Computed values

RPBE ΔSCF on r2SCAN+rVV10 geometries run on clean Mo(110), surface Mo atom (bonded to 10 Mo, and to C of the adsorbate; 0.1 Å above the adsorbate-free surface's top heavy atom; one of 2 alike) beside reacted tricarbonyl(2,3-dimethylbutadiene)ruthenium (split into C8H10O2Ru (on Mo) and CO (on Mo)), coverage 0.89 per nm² (remark: its lab check passed, but had no case like this; other products may be lower) finished: Fermi-referenced Mo 3d5/2 XPS binding energy calibrated to a single measured peak = 227.69 eV, ΔE_B(Mo 3d5/2) relative to the substrate line = -0.20 eV